First-principles data

With HISS, we obtain for the point defect Tl_Ga in Al3Ba5Ga2Sn [No. 187] (sublattice concentration 1/6) an electronic density of states near the Fermi level (within about 0.4 eV) of 0.328 states/eV per atom.
Calculations on HgTe4Zn3 [No. 31] with HSE06 hybrid DFT yield a computed maximum bandgap in the neighbourhood of the Fermi energy of 1.536 eV and a computed energy separation between the highest filled and lowest empty states of 1.536 eV.